[GGA-PBEsol] low-cristobalite SiO2(101) (single-silanol coverage: 4.9 nm⁻²), band of the Hf-O stretch of O bonded to Ge and Hf (mixed with the Ge-O stretch of O bonded to Ge and Hf; one mode per cell) at the reacting site after the step Ge-O-H* + HfCl4 → Ge-O-HfCl3* + HCl (earlier: GeCl4 binds at O-H and loses Cl as HCl, then H2O replaces the grafted group's Cl with OH, releasing HCl (three times)), 1.6 nm² cell (remark: the product may have lower forms): bond length averaged over the stretching bonds = 1.922 Å